(11-20) intermetallic ScAgIn surface in P-62m, No. 189 by r2SCAN → surface energy γ 1.1 J m⁻²
Bi4 O4 Se3 in Amm2, No. 38, point defect Pb_Se by the study of a defect (r²SCAN, against HSE06's band edges) → mid-gap defect formation energy in the most favourable chemical-potential limit 2.90 eV, defect formation energy at mid-gap on the lowest-energy site under the most favorable growth conditions 2.74 eV